First-principles data

HSE06 predicts that Y<sub>2</sub>Sc<sub>5</sub>GaN<sub>8</sub> [P4/mmm, tetragonal] has a theoretical bandgap energy of 1.13 eV.